DFT results

Crystal & Symmetry & Case & Theory & Lowest Γ-point optical phonon frequency (r2SCAN, negative if imaginary) [cm-1] & ω$_{max}$(Γ) (r2SCAN, no LO-TO splitting) [cm-1] & Minimum r2SCAN phonon frequency at cell-doubling zone-boundary points (negative if imaginary) [cm-1] & r2SCAN most negative phonon frequency (0 if no imaginary modes) [cm-1] & r²SCAN maximum phonon frequency ω$_{max}$ [cm-1] & Mean phonon wavenumber at the r²SCAN level [cm-1] \\
\hline
Sc$_6$Ti$_2$N$_7$ & Fm$\bar{3}$m, No. 225 & element: Ti & r²SCAN, harmonic & 178 & 627 & 145 & 0 & 627 & 367 \\
Ag & Pnnm, No. 58 & - & r²SCAN, harmonic & 6 & 176 & 5 & 0 & 183 & 104 \\